First-principles data

Crystal & Space group & Method & Remark & Result \\
\hline
Ta2Au & P42/mnm & r2SCAN meta-GGA & - & elastic modulus c11 377 GPa; elastic modulus c12 169 GPa; elastic modulus c13 110 GPa; elastic modulus c33 437 GPa; elastic modulus c44 71.5 GPa; elastic modulus c66 85.5 GPa \\
Sc₃TeS & P2₁/m & r2SCAN meta-GGA & - & elastic modulus c11 134 GPa; elastic modulus c12 68.4 GPa; elastic modulus c13 48.8 GPa; elastic modulus c22 142 GPa; elastic modulus c23 56.4 GPa; elastic modulus c33 100 GPa \\
Ti₄Pd₅Al & Pmmm & r2SCAN meta-GGA & - & elastic modulus c11 271 GPa; elastic modulus c12 143 GPa; elastic modulus c13 66.2 GPa; elastic modulus c22 243 GPa; elastic modulus c23 132 GPa; elastic modulus c33 281 GPa \\
CaSn₂S₅ & Pmmn & r2SCAN+rVV10 & elastically unstable & elastic modulus c44 -0.9 GPa; elastic modulus c55 8.0 GPa; elastic modulus c66 11.7 GPa \\
IrPtGe₆S₂ & P1̄ & r2SCAN meta-GGA & - & elastic modulus c11 180 GPa; elastic modulus c12 84.4 GPa; elastic modulus c13 42.7 GPa; elastic modulus c22 166 GPa; elastic modulus c23 64.6 GPa; elastic modulus c33 204 GPa \\
Li₂UBr₆ & C2/m & r2SCAN+U & - & elastic modulus c44 10.1 GPa; elastic modulus c55 7.3 GPa; elastic modulus c66 7.0 GPa; elastic modulus c15 0.8 GPa; elastic modulus c25 0.3 GPa; elastic modulus c35 -2.7 GPa \\
Bi₃FeO₇ & P2₁ & r2SCAN+U & - & elastic modulus c44 65.5 GPa; elastic modulus c55 56.6 GPa; elastic modulus c66 52.9 GPa; elastic modulus c15 8.9 GPa; elastic modulus c25 -4.0 GPa; elastic modulus c35 5.2 GPa \\
Hf₇S₁₂ & P1̄ & r2SCAN meta-GGA & - & elastic modulus c44 33.8 GPa; elastic modulus c55 30.0 GPa; elastic modulus c66 56.7 GPa; elastic modulus c14 -1.9 GPa; elastic modulus c15 0.0 GPa; elastic modulus c16 0.6 GPa \\
BaZnOTe & P6₃mc & r2SCAN+rVV10 & - & elastic modulus c11 91.6 GPa; elastic modulus c12 46.7 GPa; elastic modulus c13 27.9 GPa; elastic modulus c33 74.0 GPa; elastic modulus c44 25.1 GPa \\
BaAgZn₃ & Fmm2 & r2SCAN meta-GGA & - & elastic modulus c44 15.4 GPa; elastic modulus c55 18.0 GPa; elastic modulus c66 34.4 GPa \\
Nb₂V₃Al & P6₃/mmc & r2SCAN meta-GGA & - & elastic modulus c11 242 GPa; elastic modulus c12 181 GPa; elastic modulus c13 110 GPa; elastic modulus c33 327 GPa; elastic modulus c44 63.1 GPa \\
monoclinic strontium chromate & - & r2SCAN meta-GGA & - & elastic modulus c11 132 GPa; elastic modulus c12 29.5 GPa; elastic modulus c13 33.0 GPa; elastic modulus c22 125 GPa; elastic modulus c23 36.6 GPa; elastic modulus c33 103 GPa \\
NdTaO4 & C2/c & r2SCAN meta-GGA & - & elastic modulus c46 -2.7 GPa \\
HfTiC & C2/m & r2SCAN meta-GGA & - & elastic modulus c11 237 GPa; elastic modulus c12 45.4 GPa; elastic modulus c13 71.3 GPa; elastic modulus c22 318 GPa; elastic modulus c23 86.3 GPa; elastic modulus c33 301 GPa \\
Zr5TiZn6 & Cmmm & r2SCAN meta-GGA & - & elastic modulus c44 80.0 GPa; elastic modulus c55 80.1 GPa; elastic modulus c66 26.6 GPa \\
Y₂Pt₄Ga₃Sn & P4̄m2 & r2SCAN meta-GGA & - & elastic modulus c11 175 GPa; elastic modulus c12 110 GPa; elastic modulus c13 129 GPa; elastic modulus c33 193 GPa; elastic modulus c44 49.5 GPa; elastic modulus c66 60.7 GPa \\